1. delta′-NbN [P63/mmc], (10-10) surface, 10.3 Å film: PBE work function 3.70 eV [expt.: NbN (phase not stated): work function = 3.92 eV]
2. rock-salt TiN [Fm-3m], (001) surface, 4.2 Å film: r2SCAN work function 2.46 eV [expt.: TiN (Fm-3m): work function = 4.6 eV]
3. TiPdSi2 [Pmc21], (010) surface, 9.5 Å film: PBEsol work function 4.71 eV
4. ZrRuSi2 [Pmc21], (010) surface, 14.1 Å film: PBEsol work function 3.04 eV
5. Cd₃SSe₂(112̄0) surface [P3̄m1], 5.9 Å thick layer: RPBE work function 4.65 eV
6. TaMoSe₄ [Cm], two-dimensional (2D) nanosheet, layer count 3: rVV10 work function 5.58 eV
7. CoNiSi₄(112̄0) surface [R3̄m], 7.5 Å thick layer: PBEsol work function 5.03 eV
8. Pt₂Ni, slab model of the (0001) surface, ~13 Å thick ({111} of the parent cubic lattice), outermost Pt replaced by Pd: PBEsol work function 5.14 eV
9. L12 AgPt₃(111) surface, 4.5 Å thick layer: r2SCAN+rVV10 work function 5.36 eV
10. RuNiAl₃(100) surface [I4mm], 10.7 Å thick layer: r2SCAN work function 4.05 eV
11. AlCu [R-3m], (11-20) surface, 5.5 Å film: LDA work function 4.20 eV
12. Cu2Sb-type MnAlGe [P4/nmm], (100) surface, 7.7 Å film: PBE work function 4.56 eV
13. manganese aluminum boride MAB phase(100) surface [Cmmm], 5.8 Å thick layer: PBE work function 4.48 eV
14. TiVSi₄(010) surface [P2₁/m], 5.3 Å thick layer: PBEsol work function 4.63 eV
15. CoPd [Pmmn], (100) surface, 6.6 Å film: PBEsol work function 4.56 eV
16. AuCuSn8 [C222], (010) surface, 17.4 Å film: r2SCAN work function 4.10 eV
17. HfNbSe₄ [P2/m], two-dimensional (2D) nanosheet, layer count 3: PBE+D3(BJ) work function 5.01 eV
18. LaYTe₆, neutral vacant Te site (next to 2 La and 4 Te) in a sheet, 32-atom supercell: PBEsol (remark: doubtful) work function 4.90 eV
19. TiTaRu₂(110) surface [P4/mmm], 6.5 Å thick layer: PBE work function 4.66 eV
20. Y₂BNBr₂, O atom occupying a N lattice site in a sheet, 1 out of 4: PBE work function 4.47 eV
21. NiAl2 [Immm], (001) surface, 4.0 Å film: r2SCAN work function 4.18 eV
22. Re₂AlB₂(110) surface [Cmmm], 5.9 Å thick layer: r2SCAN work function 4.83 eV
23. PdNiGeSi(010) surface [Pmn2₁], 10.9 Å thick layer: PBE work function 4.56 eV
24. dinickel germanide (Ni₂Ge) [Pnma], (001) face, 7.3 Å thick layer: LDA work function 4.65 eV
25. Ti₄CN(100) surface [I4̄m2], 6.2 Å thick layer: PBE work function 2.98 eV
26. Si2C3 [C2/m], (001) surface, 4.2 Å film: PBEsol work function 5.08 eV
27. NbAl(112̄0) surface [P6̄m2], 7.3 Å thick layer: PBEsol work function 3.87 eV
28. ZrPtSi₂(010) surface [Pmc2₁], 13.8 Å thick layer: PBEsol work function 3.07 eV
29. ordered Hf₀.₇₅Zr₀.₂₅N(010) surface [C2/m], 4.8 Å thick layer: r2SCAN work function 3.55 eV
30. MnP-type palladium monogermanide(001) surface [Pnma], 9.5 Å thick layer: r2SCAN work function 4.65 eV
31. δ-titanium dihydride(111) surface [Fm3̄m], 7.7 Å thick layer: optB88-vdW work function 4.36 eV
32. ZrTaSe4, sheet: r2SCAN work function 4.96 eV